crystal & space group & case & method & remark & result \\
\hline
ordered Hf0.5Zr0.5TaSi2 & No. 25 & +2% biaxial strain in the (001) plane, other dimensions held & DFT-r2SCAN & doubtful & strain energy 14.96 meV atom⁻¹ \\
In5GaAsP2Sb3 & No. 6 & +3.6% shear strain between [010] and [001] & MACE-MPA-0+D3(BJ) (machine-learned potential) & - & strain energy 2.150 meV atom⁻¹; τ 0.646 GPa \\
Sc2Ge2Te5 & No. 164 & +1.2% biaxial strain in the (0001) plane & rev-vdW-DF2 & - & strain energy 1.973 meV atom⁻¹; average in-plane stress (σxx + σyy)/2 (tensile > 0) 0.950 GPa \\
wurtzite aluminum nitride & - & +2.4% uniaxial strain along [0001] & SevenNet-0 (machine-learned potential) & - & strain energy 5.347 meV atom⁻¹; uniaxial stress σ (positive in tension) 6.856 GPa \\